{"compound": "Cs2In7Bi", "space_group": "P-4m2", "method": "r2SCAN", "field gradient Vzz (Cs) [×10²¹ V/m²]": -2.00, "field gradient's asymmetry (Cs)": 0.77, "quadrupole coupling size (Cs) [MHz]": 0.166, "highest NQR line (Cs) [MHz]": 0.033, "field gradient Vzz (Bi) [×10²¹ V/m²]": -48.0, "field gradient's asymmetry (Bi)": 0.00}